## YReOs2Si2 (Cmmm)
GGA-PBE results
formation energy: -0.38 eV/atom

## PdSeS (P21/c), ε_biax = +0.5% in the (001) plane
rev-vdW-DF2 results
longest distance from Pd to its first shell of neighbours: 2.464 Å
strain normal to the (001) plane: -0.226 %

## VSnS4 (P2/m)
r²SCAN+rVV10 results
remark: not the ground state
density of states within about 0.4 eV of the Fermi level: 0.407 states/eV per atom
largest spin moment on one atom: 1.152 μB

## O1-NiO2, ε_biax = -0.75% in the (0001) plane
HSE results
computed smallest direct gap: 2.640 eV

## EuIr3Pb6 (Cmcm)
PBE+U results
formation energy: 0.02 eV/atom

## CdSnMgO3 (Pmm2)
r²SCAN results
hole mass (harmonic mean over directions): 1.300 m_e

## La2YAlO6 (P3m1)
revPBE results
computed smallest direct gap: 3.043 eV

## B4N3P (Amm2)
PET-OMat-S (machine-learned potential) results
elastic Debye temperature: 1396 K